Simulation summary

Mo3N2 (R3m)
functional: r2SCAN meta-GGA
density of states within about 0.2 eV of the Fermi level: 0.529 states/eV per atom

Bi1 Ga1 Ge2 Te5 (P3m1), -4.5% biaxial strain in the (0001) plane
functional: DFT-LDA
energy relative to the unstrained cell: 29.75 meV/atom
mean in-plane stress, positive in tension: -4.292 GPa

Fe2 Mo2 N1 (P4/mmm)
functional: MACE-MPA-0 (machine-learned potential)
elastic constant C44: 76.25 GPa
Poisson's ratio (Hill average): 0.311
longitudinal speed of sound in a polycrystal: 6.067 km/s
transverse speed of sound in a polycrystal: 3.180 km/s
elastic Debye temperature: 462.6 K

Mg1 S2 Se1 Zn2 (P3m1)
functional: vdW-DF-C09
lowest optical phonon at the zone centre (negative if imaginary): 61.71 cm⁻¹

Ag2 Ni1 Sn1 (Fm-3m)
functional: DFT-LDA
lowest optical phonon at the zone centre (negative if imaginary): 103.4 cm⁻¹

rutile GeO2 (P42/mnm), -0.75% uniaxial strain along [110]
functional: HSE06+D3(BJ)
computed band gap: 3.10 eV
measured: unstrained GeO2 (rutile, P42/mnm): band gap 4.68 eV

CuAu-I AlInAs2
functional: PBEsol+D3
electron effective mass: 0.06 electron masses

Si6Ge5Sn (P3m1), +2% uniaxial strain along [0001], other dimensions held
functional: DFT (PBEsol)
computed band gap: 0.00 eV